DFT results

MgHgPb2As4 (magnesium mercury lead arsenide) (I-4) (+0.5% biaxial strain parallel to (001)) was studied in TM, where its volume equals 29.3 Å³/atom.

Within SevenNet-0 (machine-learned potential), NaTi2Cl6 (sodium titanium chloride) (P-31m) is found to have a volume of 24.3 Å³/atom.